* initial complex of SiH₃OCH₃ with AlH₃ on the gas-phase ligand-exchange pathway to SiH₄ + AlH₂(CH₃O), singlet: ωB97X-D3(BJ) Al-O internuclear distance for the bond formed in going from reactants to products 1.96 angstrom, Al–O Mayer BO (bond made in the reaction) 0.44
* intermediate of the gas-phase ligand exchange Cu(hfac)(cod) + AlH3 → CuH(cod) + AlH2(hfac), singlet, with both the old and the new bonds; cod: 1,5-cyclooctadiene, hfac: hexafluoroacetylacetonate: ωB97X-D3(BJ) Al-O internuclear distance for the bond formed in going from reactants to products 1.85 angstrom, Al–O Mayer BO (bond made in the reaction) 0.63
* reactant complex of the gas-phase ligand exchange Ir(acac)3 + AlH3 → IrH(acac)2 + AlH2(acac), singlet; acac: acetylacetonate: ωB97X-D3(BJ) Al-O internuclear distance for the bond formed in going from reactants to products 1.99 angstrom, Al–O Mayer BO (bond made in the reaction) 0.44